Simulation summary

Q: What does DFT-HSE06 give for RbLiTe (P6̄m2, hexagonal)?
A: The computed smallest direct gap is 2.944 eV and the reciprocal of the direction-averaged inverse hole effective mass is 0.756 m₀.

Q: What does HISS give for ordered InAs₀.₈Sb₀.₂ (Imm2, orthorhombic)?
A: The computed smallest direct gap is 0.544 eV and the reciprocal of the direction-averaged inverse hole effective mass is 0.099 m₀.

Task: estimate the DFT-HSE06 result for Li3Lu2ScPt3Pb3 (Imm2).
Answer: computed smallest direct gap 0.656 eV

Q: What does DFT-HSE06 give for Na₂PbI₄ (Cmmm, orthorhombic)?
A: The computed smallest direct gap is 3.786 eV.

Q: What does M06-SX give for K₄HClBr₂ (P2/m, monoclinic) (ε_biax = +0.75% in the (001) plane)?
A: The computed smallest direct gap is 5.180 eV.

Task: estimate the MN15-L result for Ba2LaTaO6 (Fm-3m).
Answer: computed smallest direct gap 4.209 eV

Task: estimate the DFT-HSE06 result for K₂PbGeBr₆ (R3, rhombohedral) (at a pressure of 1.5 GPa).
Answer: computed smallest direct gap 2.344 eV

Q: What does SCAN0 give for Sr2AlSbO6 (I4/m)?
A: The computed smallest direct gap is 5.599 eV.

Task: estimate the r²SCAN0 result for ordered YInSe₂.₅S₀.₅ (Cm, monoclinic).
Answer: computed smallest direct gap 2.081 eV

Task: estimate the GW (G₀W₀@HSE06) result for Ag2ZnSnTe4 (I-4) (+2.25% biaxial strain in the (001) plane, other dimensions held).
Answer: computed smallest direct gap 0.890 eV

Q: What does DFT-HSE06 give for ZnGa₂Se₂ (C2/m, monoclinic) (keeping the HgGa₂Se₂ lattice) (remark: doubtful: it relaxed to a cell whose proportions differ from the given one's by over 8%)?
A: The computed smallest direct gap is 2.016 eV.

Q: What does GW (G₀W₀@r²SCAN) give for In₂C₃N₆ (C2/m, monoclinic) (uniaxial strain ∥ [100]: +3%)?
A: The computed smallest direct gap is 3.124 eV.